Calculated properties

| Formula | Space group | Functional | Result | observed |
|---|---|---|---|---|
| In$_{8}$Mg$_{4}$Sb$_{3}$As | Cm, no. 8 | DFT (PBEsol) | density ρ 6.052 g/cm^3; average nearest-neighbor distance 2.891 angstrom; unit cell dimension a 10.94 angstrom; unit-cell parameter b 8.117 angstrom; lattice constant c 9.535 angstrom; β angle of the conventional unit cell 109.4 degrees | - |
| InBGa$_{4}$Al$_{6}$Sb$_{12}$ | Cm, no. 8 | DFT (PBEsol) | density ρ 4.954 g/cm^3; average nearest-neighbor distance 2.582 angstrom; unit cell dimension a 14.30 angstrom; unit-cell parameter b 12.97 angstrom; lattice constant c 7.449 angstrom; β angle of the conventional unit cell 100.3 degrees | - |
| MnW3 | Fm-3m | DFT (PBEsol) | density ρ 17.33 g/cm^3; average nearest-neighbor distance 2.662 angstrom; unit cell dimension a 6.148 angstrom; average distance from W to its 8 nearest neighbors 2.662 angstrom; average distance from Mn to its 8 nearest neighbors 2.662 angstrom | - |
| Cd$_{2}$ZnMg$_{3}$S$_{3}$Se$_{3}$ | P31m, no. 157 | DFT (PBEsol) | density ρ 3.958 g/cm^3; average nearest-neighbor distance 2.444 angstrom; unit cell dimension a 7.128 angstrom; lattice constant c 6.640 angstrom; average distance from Cd to its 4 nearest neighbors 2.593 angstrom; average distance from Zn to its 4 nearest neighbors 2.401 angstrom | - |
| lanthanum yttrium aluminum oxide La$_{3}$YAl$_{4}$O$_{12}$ | Im-3m, no. 229 | DFT (PBE) | density ρ 6.152 g/cm^3; average nearest-neighbor distance 2.050 angstrom; unit cell dimension a 7.576 angstrom; average distance from La to its 12 nearest neighbors 2.687 angstrom; average distance from Y to its 12 nearest neighbors 2.654 angstrom | - |
| Sn$_{3}$GeSi$_{8}$ | C2, no. 5 | r2SCAN meta-GGA | density ρ 3.827 g/cm^3; average nearest-neighbor distance 2.443 angstrom; unit cell dimension a 5.731 angstrom; unit-cell parameter b 17.26 angstrom; lattice constant c 5.731 angstrom; β angle of the conventional unit cell 90.03 degrees | - |
| rubidium gold chloride RbAuCl$_{3}$ | C2/m, no. 12 | r2SCAN meta-GGA | density ρ 4.353 g/cm^3; average nearest-neighbor distance 2.517 angstrom; unit cell dimension a 12.16 angstrom; unit-cell parameter b 6.941 angstrom; lattice constant c 8.079 angstrom; β angle of the conventional unit cell 119.6 degrees | - |
| scandium indium nitride ScIn$_{3}$N$_{4}$ | Pm-3m, no. 221 | DFT (PBE) | density ρ 7.273 g/cm^3; average nearest-neighbor distance 2.334 angstrom; unit cell dimension a 4.668 angstrom; average distance from Sc to its 6 nearest neighbors 2.334 angstrom; average distance from In to its 6 nearest neighbors 2.334 angstrom | - |
| ZrW$_{2}$TaSeS$_{7}$ | Pm, no. 6 | r²SCAN+D3(BJ) | density ρ 6.630 g/cm^3; average nearest-neighbor distance 2.444 angstrom; unit cell dimension a 5.776 angstrom; unit-cell parameter b 3.300 angstrom; lattice constant c 12.40 angstrom; β angle of the conventional unit cell 90.29 degrees | - |
| CuCdMg$_{2}$Ca$_{2}$S$_{6}$ | P31m, no. 157 | DFT (PBE) | density ρ 3.115 g/cm^3; average nearest-neighbor distance 2.483 angstrom; unit cell dimension a 6.506 angstrom; lattice constant c 7.228 angstrom; average distance from Cu to its 3 nearest neighbors 2.248 angstrom; average distance from Cd to its 3 nearest neighbors 2.479 angstrom | - |
| indium gallium selenide InGa$_{3}$Se$_{4}$ | P1, no. 1 | PBE+D3(BJ) | density ρ 5.581 g/cm^3; average nearest-neighbor distance 2.515 angstrom; unit cell dimension a 5.758 angstrom; unit-cell parameter b 6.153 angstrom; lattice constant c 6.153 angstrom; average distance from In to its 4 nearest neighbors 2.660 angstrom | - |
| Se$_{2}$S | C2, no. 5 | PBE+D3(BJ) | density ρ 4.468 g/cm^3; average nearest-neighbor distance 2.274 angstrom; average distance from Se to its 2 nearest neighbors 2.355 angstrom; average distance from S to its 2 nearest neighbors 2.274 angstrom | - |
| alpha-Ga2O3 | R-3c | DFT (PBEsol) | density ρ 6.417 g/cm^3; average nearest-neighbor distance 1.930 angstrom; unit cell dimension a 5.000 angstrom; lattice constant c 13.45 angstrom; average distance from Ga to its 6 nearest neighbors 2.004 angstrom | density = 6.44 g/cm³ (corundum, calculated from unit cell), a = 4.982, c = 13.439 Å (corundum) |
| Ga$_{2}$Al$_{6}$P$_{7}$Sb | Cm, no. 8 | DFT (PBE) | density ρ 3.036 g/cm^3; average nearest-neighbor distance 2.398 angstrom; unit cell dimension a 26.84 angstrom; unit-cell parameter b 3.947 angstrom; lattice constant c 6.831 angstrom; β angle of the conventional unit cell 104.7 degrees | - |
| GaIn$_{3}$As$_{2}$P$_{2}$ | Amm2, no. 38 | DFT (PBEsol) | density ρ 5.126 g/cm^3; average nearest-neighbor distance 2.495 angstrom; unit cell dimension a 4.157 angstrom; unit-cell parameter b 8.293 angstrom; lattice constant c 11.76 angstrom; average distance from P to its 4 nearest neighbors 2.516 angstrom | - |
| zirconium hafnium titanium oxide Zr$_{2}$HfTiO$_{8}$ | Immm, no. 71 | DFT-LDA | density ρ 6.299 g/cm^3; average nearest-neighbor distance 1.998 angstrom; unit cell dimension a 6.285 angstrom; unit-cell parameter b 6.702 angstrom; lattice constant c 6.719 angstrom; average distance from Ti to its 6 nearest neighbors 1.970 angstrom | - |